Calculated properties

Task: estimate the r2SCAN+rVV10 result for Ba$_3$Al$_2$P$_4$ (C2/c, monoclinic) (300 K).
Answer: median free path (heat carriers) 57 nm, median speed (heat carriers) 2.3 km/s and median lifetime (heat carriers) 20 ps

Q: What does r2SCAN and r2SCAN+rVV10 give for BiIn3S6 (P21/m)?
A: The static dielectric constant is 43.4.